## SrAl2Se4 (Cccm)
r2SCAN+U ΔSCF, scaled to measurement results
estimated E_abs (Eu²⁺, lowest 4f→5d): 2.87 eV

## AlSrSiN3 (Cc)
r2SCAN+U ΔSCF, scaled to measurement results
estimated E_abs (Eu²⁺, lowest 4f→5d): 2.50 eV

## SrBr2 (Pbca)
r2SCAN+U ΔSCF, scaled to measurement results
estimated E_abs (Eu²⁺, lowest 4f→5d): 3.14 eV

## CaMgSiS4 (Pnma)
r2SCAN+U ΔSCF, scaled to measurement results
estimated E_abs (Eu²⁺, lowest 4f→5d): 2.41 eV

## BaCsBr3 (Pnma)
r2SCAN+U ΔSCF, scaled to measurement results
estimated E_abs (Eu²⁺, lowest 4f→5d): 3.06 eV

## Be2RbF5 (P4132)
r2SCAN+U ΔSCF, scaled to measurement results
estimated E_abs (Eu²⁺, lowest 4f→5d): 3.30 eV

## KCsSi2H6 (R-3m)
r2SCAN+U ΔSCF, scaled to measurement results
estimated E_abs (Eu²⁺, lowest 4f→5d): 2.64 eV

## Ba2CaB2O6 (C2/m)
r2SCAN+U ΔSCF estimate, scaled to measurement results
estimated E_abs (Eu²⁺, lowest 4f→5d): 3.04 eV